Calculated properties

Formula  Case  Functional  Remark  Result
O interstitial near the amorphous Al2O3/amorphous InGaZnO4 interface  1.5 Å into the amorphous InGaZnO4 from interface 1, bonded to 1 O at charge +2, bonded to 1 Al + 1 Ga at charge -2  HSE06 hybrid DFT  one site in one model; a metastable level; the glass itself may hold the carrier; includes a wider rearrangement of the stack; not converged with the cell's size; this method missed its lab check; includes rebonding  E − EV of amorphous InGaZnO4 for the vertical 0 → +1 transition 0.20 eV; relaxation energy after the vertical transition from charge 0 to +1 1.68 eV; configuration-coordinate difference ΔQ between the +1 and 0 charge states 13.3 amu^½ Å
interstitial O near the interface of amorphous SiO2 on amorphous InGaZnO4  6.2 Å into the amorphous InGaZnO4 from interface 2, bonded to 1 In + 1 O + 1 Zn at charge +2, bonded to 2 Ga + 1 In + 1 Zn at charge -2  HSE06 hybrid DFT  one site in one model; a metastable level; the defect moves or rebonds away from this site; this method missed its lab check; includes rebonding  E − EV of amorphous InGaZnO4 for the vertical +1 → 0 transition 3.15 eV; relaxation energy after the vertical transition from charge +1 to 0 2.03 eV; configuration-coordinate difference ΔQ between the +1 and 0 charge states 19.7 amu^½ Å